{"formula": "Cd5S2SeTe2", "sg": "Cm, monoclinic", "case": "(010) slab, film 8.7 angstroms in thickness", "xc": "DFT-LDA", "calculated smallest direct gap [eV]": 1.363}
{"formula": "Ga3Al2B10P15", "sg": "P1, triclinic", "case": "close dopant pair", "xc": "DFT-LDA", "remark": "doubtful: it includes the strain energy of another functional's geometry", "interaction energy of the pair (negative for attraction) [eV]": 0.169}
{"formula": "L12 TaRh3", "sg": "Pm-3m, cubic", "xc": "r²SCAN+SOC", "density of states within about 0.4 eV of the Fermi level [states/eV per atom]": 0.552}
{"formula": "Ga3Al2N2P3", "sg": "Cm, monoclinic", "case": "neutral v_Ga (site 2 of 3), periodic cell with 30 atoms", "xc": "AM05", "calculated widest gap near the Fermi level [eV]": 0.696, "calculated gap between filled and empty levels [eV]": 0.000}
{"formula": "intermetallic TaRh7", "sg": "Fm-3m, cubic", "xc": "DFT (r2SCAN)", "lattice constant a [Å]": 7.669}
{"formula": "platinum nickel oxide Pt3NiO8", "sg": "R-3m, rhombohedral", "case": "nanosheet, 2 monolayers", "xc": "hybrid DFT (HSE06)", "calculated smallest direct gap [eV]": 2.107, "hole mass (harmonic mean over directions) [m_e]": 2.509}
{"formula": "intermetallic U2ReAl3", "sg": "P6_3/mmc, hexagonal", "xc": "DFT (PBEsol)", "formation energy [eV/atom]": -0.1}
{"formula": "intermetallic CaLaPt4", "sg": "F-43m, cubic", "case": "Pd_Pt, substituted fraction x = 1/16", "xc": "hybrid DFT (HSE06)", "substitution energy [eV]": 0.4}
{"formula": "rubidium potassium platinum telluride RbKPtTe2", "sg": "Imm2, orthorhombic", "case": "(100) slab, film 6.0 angstroms in thickness", "xc": "DFT (r2SCAN)", "surface energy [J/m2]": 0.7}
{"formula": "scandium tin nitride Sc2SnN", "sg": "P6_3/mmc, hexagonal", "case": "(11-20) slab, film 4.9 angstroms in thickness", "xc": "DFT-LDA", "work function [eV]": 3.1}
{"formula": "hafnium cobalt nitride Hf2CoN2", "sg": "I4/mmm, tetragonal", "case": "(001) slab, film 17.4 angstroms in thickness", "xc": "DFT-LDA", "calculated band gap [eV]": 0.0}
{"formula": "MgS2C2O6F6", "sg": "R-3", "case": "sheet, 1 layer", "xc": "vdW-DF2", "electron affinity [eV]": 1.1}
{"formula": "SnGe2Si3C2", "sg": "Pm, monoclinic", "xc": "DFT (PBEsol)", "volume [Å³/atom]": 17}
{"formula": "CaRu2GeAs", "sg": "I4mm, tetragonal", "case": "(100) slab, film 4.2 angstroms in thickness", "xc": "r²SCAN+rVV10", "work function [eV]": 4.3}
{"formula": "magnesium vanadium oxide Mg3V2O8", "sg": "R-3m, rhombohedral", "case": "P_O (3-fold site), substituted fraction x = 1/32", "xc": "PBEsol0", "calculated widest gap near the Fermi level [eV]": 2.187, "calculated gap between filled and empty levels [eV]": 2.187, "net spin moment of the cell [μB]": 1, "largest spin moment on one atom [μB]": 0.315, "measured": "undoped Mg3V2O8 (Cmce): optical gap = 3.85 eV (fundamental absorption boundary, optical absorption)"}
{"formula": "niobium ruthenium germanide NbRu3Ge2", "sg": "P4/mmm, tetragonal", "case": "(110) slab, film 6.3 angstroms in thickness", "xc": "hybrid DFT (HSE06)", "density of states within about 0.2 eV of the Fermi level [states/eV per atom]": 0.331}